DFT-PBEsol gives GePb3C3Sn (#25) a volume of 20 Å³/atom. Measurements on SiO2 (amorphous) find a mean surface energy of 0.26 J/m² (296 K, total surface energy, anhydrous, heat of solution). SevenNet-l3i5+D3(BJ) (machine-learned potential) predicts that the (001) facet of low cristobalite (SiO2) (film 7.1 angstroms in thickness) has a surface energy of 2.1 J/m2. DFT-r2SCAN gives ZnCdSi2Bi4 (#82) a density of 6.915 g/cm³, a mean distance to the nearest neighbour of 2.726 Å, a lattice constant a of 6.422 Å, a lattice constant c of 12.46 Å, a mean distance from Cd to its 4 nearest neighbours of 2.868 Å and a mean distance from Zn to its 4 nearest neighbours of 2.743 Å. DFT-PBE predicts that the neutral point defect v_O (site 1 of 3) in Ta3VO8 (#65) (24-atom simulation cell) has a density of states within about 0.4 eV of the Fermi level of 0.347 states/eV per atom, a spin polarisation near the Fermi level of 37.85 %, a net spin moment of the cell of 5.75 μB and a largest spin moment on one atom of 2.201 μB. DFT (LDA) predicts that a (10-10) film of NbN (about 8 Å thick) has a density of states within about 0.2 eV of the Fermi level of 0.491 states/eV per atom. When undoped Si3N4 (c (cubic), Fd-3m) is measured, the band gap is 4.8 eV. AM05 predicts that the point defect Al_Si (6-fold site) in γ-Si3N4 (#227) (sublattice concentration 1/12) has a theoretical widest gap near the Fermi level of 2.940 eV and a theoretical gap between filled and empty levels of 0.000 eV. Measurements on AlN (P63mc) find an ionisation energy of 9.5 eV (air-exposed epitaxial film, unchanged after sputter and anneal, synchrotron ARUPS). DFT-PBEsol predicts that the (110) surface of AlN (Fm-3m) (5.7 Å film) has an ionization energy of 4.7 eV. Experimentally, AlP (phase not stated) has a smallest direct gap of 3.62 eV (77 K). HSE06@PBE gives wurtzite AlP (P63mc) a theoretical smallest direct gap of 3.224 eV. DFT-PBEsol gives CsAsO2 (#57) a volume of 22 Å³/atom. DFT-r2SCAN gives TiWO4(100) surface (#119) (film 5.8 angstroms in thickness) a mean distance to the nearest neighbour of 1.852 Å, a distance between the film's outermost nuclei of 5.922 Å and a shortest distance between two atoms of 1.683 Å. r²SCAN+D3(BJ) predicts that SnPt3S2Se6 (#156) has a lattice constant a of 3.708 Å and a lattice constant c of 21.79 Å. DFT-r2SCAN predicts that Cd substituting for Mg in magnesite (MgCO3) (R-3c) (1 in 8) has a lattice constant a of 4.677 Å, a lattice constant c of 15.09 Å, a mean distance from the doped site to its 6 nearest neighbours of 2.265 Å and a change in volume per atom of 3.259 %. DFT-PBEsol predicts that MgAgN(010) surface (#62) (film 7.1 angstroms in thickness) has a mean distance to the nearest neighbour of 2.174 Å, a distance between the film's outermost nuclei of 5.431 Å and a shortest distance between two atoms of 2.120 Å. PBE+D3(BJ) gives TiMo2VTe8 (#6) a density of states within about 0.4 eV of the Fermi level of 0.515 states/eV per atom. Experiment gives TiO2 (rutile, P42/mnm) an electron affinity of 4 eV (single crystal, derived from Au barrier height, assuming effective mass 9 m0, Au Schottky barrier). DFT-r2SCAN predicts that brookite TiO2(010) surface (film 4.6 angstroms in thickness) has an electron affinity of 4.7 eV. DFT-PBEsol gives the (001) surface of AuSn2Sb2 (C2/c) (6.5 Å film) a surface energy of 0.4 J/m2.